* breathing pyrochlore Cr4GaCuS8: r²SCAN and HSE06 (remark: signs depend on the cell's orientation) piezoelectric constant d14 -0.8 pC/N
* ordered MgTe0.2Se0.8 (I-4m2): r²SCAN+rVV10 and r²SCAN (remark: signs depend on the cell's orientation) piezoelectric constant d15 -9.4 pC/N, piezoelectric constant d31 -4.9 pC/N
* Cu3P11 (Cm): DFT-r2SCAN (remark: signs depend on the cell's orientation) piezoelectric constant d11 -0.7 pC/N, piezoelectric constant d12 0.1 pC/N, piezoelectric constant d13 0.2 pC/N, piezoelectric constant d15 -1.2 pC/N, piezoelectric constant d24 -0.4 pC/N, piezoelectric constant d26 1.6 pC/N
* TiSrSi3O9 (P-6c2): DFT-r2SCAN (remark: signs depend on the cell's orientation) piezoelectric constant d22 -0.6 pC/N
* FeMg2BiO6 (R3): r²SCAN+U and HSE06 (remark: signs depend on the cell's orientation) piezoelectric constant d11 0.5 pC/N, piezoelectric constant d14 0.0 pC/N, piezoelectric constant d15 -4.6 pC/N, piezoelectric constant d22 -1.5 pC/N, piezoelectric constant d31 0.8 pC/N, piezoelectric constant d33 -0.5 pC/N
* defect chalcopyrite Ga2ZnS4: DFT-r2SCAN (remark: signs depend on the cell's orientation) piezoelectric constant d14 2.5 pC/N, piezoelectric constant d15 0.2 pC/N, piezoelectric constant d31 -0.1 pC/N, piezoelectric constant d36 3.5 pC/N
* Fe3(SO4)2(OH)5·2H2O (P1): r²SCAN+U+rVV10 and HSE06 (remark: signs depend on the cell's orientation) piezoelectric constant d11 -0.6 pC/N, piezoelectric constant d12 1.5 pC/N, piezoelectric constant d13 3.6 pC/N, piezoelectric constant d14 0.3 pC/N, piezoelectric constant d15 10.3 pC/N, piezoelectric constant d16 2.6 pC/N
* chalcopyrite SnBeAs2: DFT-r2SCAN (remark: signs depend on the cell's orientation) piezoelectric constant d14 -1.3 pC/N, piezoelectric constant d36 -1.2 pC/N
* Y5Lu11O24 (C2): DFT-r2SCAN (remark: signs depend on the cell's orientation) piezoelectric constant d34 -0.1 pC/N, piezoelectric constant d36 0.1 pC/N
* minyulite (KAl2(PO4)2(OH)·4H2O): r²SCAN+rVV10 and r²SCAN (remark: signs depend on the cell's orientation) piezoelectric constant d15 -13.7 pC/N, piezoelectric constant d24 -23.9 pC/N, piezoelectric constant d31 -1.4 pC/N, piezoelectric constant d32 1.5 pC/N, piezoelectric constant d33 -8.0 pC/N
* Cs2LiPO4 (Cmc21): DFT-r2SCAN (remark: signs depend on the cell's orientation) piezoelectric constant d15 0.6 pC/N, piezoelectric constant d24 7.4 pC/N, piezoelectric constant d31 -0.5 pC/N, piezoelectric constant d32 -0.6 pC/N, piezoelectric constant d33 -0.4 pC/N
* PrKSiS4 (P2_1): r²SCAN+rVV10 and r²SCAN (remark: signs depend on the cell's orientation) piezoelectric constant d14 -1.5 pC/N, piezoelectric constant d16 -3.4 pC/N, piezoelectric constant d21 0.0 pC/N, piezoelectric constant d22 14.4 pC/N, piezoelectric constant d23 -4.5 pC/N, piezoelectric constant d25 -2.3 pC/N
* VTaAg6S8 (P-4m2): r²SCAN+rVV10 and r²SCAN (remark: signs depend on the cell's orientation) piezoelectric constant d15 -7.8 pC/N, piezoelectric constant d31 -4.0 pC/N
* LaSrSbTe (R3m): r²SCAN+rVV10 and r²SCAN (remark: signs depend on the cell's orientation) piezoelectric constant d15 -2.3 pC/N, piezoelectric constant d22 0.8 pC/N, piezoelectric constant d31 -0.3 pC/N, piezoelectric constant d33 0.8 pC/N
* Cu3Y3Sb4 (I-43d): DFT-r2SCAN (remark: signs depend on the cell's orientation) piezoelectric constant d14 -13.8 pC/N
* ordered Cd0.2Zn0.8Te0.8Se0.2 (Imm2): r²SCAN+rVV10 and r²SCAN (remark: signs depend on the cell's orientation) piezoelectric constant d15 -0.1 pC/N, piezoelectric constant d24 0.4 pC/N, piezoelectric constant d31 0.0 pC/N, piezoelectric constant d32 0.0 pC/N, piezoelectric constant d33 0.1 pC/N
* AlInMnS4 (I-4): r²SCAN and HSE06 (remark: signs depend on the cell's orientation) piezoelectric constant d14 5.7 pC/N, piezoelectric constant d15 0.5 pC/N, piezoelectric constant d31 -2.5 pC/N, piezoelectric constant d36 9.6 pC/N
* Rb2Se2 (P-62m): r²SCAN+rVV10 and r²SCAN (remark: signs depend on the cell's orientation) piezoelectric constant d11 -2.3 pC/N
* NaYNiWO6 (P21): r²SCAN+U and HSE06 (remark: signs depend on the cell's orientation) piezoelectric constant d14 0.7 pC/N, piezoelectric constant d16 2.8 pC/N, piezoelectric constant d21 1.5 pC/N, piezoelectric constant d22 0.9 pC/N, piezoelectric constant d23 0.7 pC/N, piezoelectric constant d25 -2.6 pC/N
* AlGaZnTe4 (I-4): r²SCAN+rVV10 and r²SCAN (remark: signs depend on the cell's orientation) piezoelectric constant d14 1.4 pC/N, piezoelectric constant d15 0.9 pC/N, piezoelectric constant d31 0.7 pC/N, piezoelectric constant d36 2.6 pC/N
* LaCa3As3 (P2_13): r²SCAN+rVV10 and r²SCAN (remark: signs depend on the cell's orientation) piezoelectric constant d14 9.2 pC/N
* Cu2SiTe3 (Cc): r²SCAN+rVV10 and r²SCAN (remark: signs depend on the cell's orientation) piezoelectric constant d11 -0.3 pC/N, piezoelectric constant d12 0.8 pC/N, piezoelectric constant d13 -0.4 pC/N, piezoelectric constant d15 -1.2 pC/N, piezoelectric constant d24 -0.5 pC/N, piezoelectric constant d26 2.4 pC/N
* Cd2Ge2As3P (C2): r²SCAN+rVV10 and r²SCAN (remark: signs depend on the cell's orientation) piezoelectric constant d14 3.1 pC/N, piezoelectric constant d16 -0.1 pC/N, piezoelectric constant d21 1.1 pC/N, piezoelectric constant d22 0.1 pC/N, piezoelectric constant d23 -1.7 pC/N, piezoelectric constant d25 -0.4 pC/N
* Al2SbP (I-42d): r²SCAN+rVV10 and r²SCAN (remark: signs depend on the cell's orientation) piezoelectric constant d14 0.8 pC/N, piezoelectric constant d36 0.9 pC/N
* TaAg3Te2Se2 (Cmm2): r²SCAN+rVV10 and r²SCAN (remark: signs depend on the cell's orientation) piezoelectric constant d15 -14.2 pC/N, piezoelectric constant d24 12.2 pC/N, piezoelectric constant d31 -2.8 pC/N, piezoelectric constant d32 3.4 pC/N, piezoelectric constant d33 0.6 pC/N
* ordered Ba0.75Sr0.25MoO4 (P1): DFT-r2SCAN (remark: signs depend on the cell's orientation) piezoelectric constant d11 0.1 pC/N, piezoelectric constant d12 0.6 pC/N, piezoelectric constant d13 -0.8 pC/N, piezoelectric constant d14 -1.3 pC/N, piezoelectric constant d15 0.5 pC/N, piezoelectric constant d16 1.6 pC/N
* GaAl2P3O12 (C2): DFT-r2SCAN (remark: signs depend on the cell's orientation) piezoelectric constant d34 -0.3 pC/N, piezoelectric constant d36 0.0 pC/N
* WTiCrO6 (P4_2nm): r²SCAN+U and HSE06 (remark: signs depend on the cell's orientation) piezoelectric constant d15 1.4 pC/N, piezoelectric constant d31 0.4 pC/N, piezoelectric constant d33 1.1 pC/N
* Ca4MgNi3Si8O24 (C2): r²SCAN+U and HSE06 (remark: signs depend on the cell's orientation) piezoelectric constant d34 0.2 pC/N, piezoelectric constant d36 0.0 pC/N
* AlBaSi5O2N7 (P1): DFT-r2SCAN (remark: signs depend on the cell's orientation) piezoelectric constant d21 -1.0 pC/N, piezoelectric constant d22 2.9 pC/N, piezoelectric constant d23 -1.9 pC/N, piezoelectric constant d24 6.6 pC/N, piezoelectric constant d25 -3.5 pC/N, piezoelectric constant d26 0.3 pC/N
* GaMnSm3S7 (P6_3): r²SCAN and HSE06 (remark: signs depend on the cell's orientation) piezoelectric constant d14 -0.5 pC/N, piezoelectric constant d15 1.7 pC/N, piezoelectric constant d31 9.0 pC/N, piezoelectric constant d33 -26.8 pC/N
* ZnInAlTe2Se2 (P1): r²SCAN+rVV10 and r²SCAN (remark: signs depend on the cell's orientation) piezoelectric constant d31 -0.2 pC/N, piezoelectric constant d32 0.1 pC/N, piezoelectric constant d33 0.1 pC/N, piezoelectric constant d34 0.6 pC/N, piezoelectric constant d35 0.6 pC/N, piezoelectric constant d36 -3.9 pC/N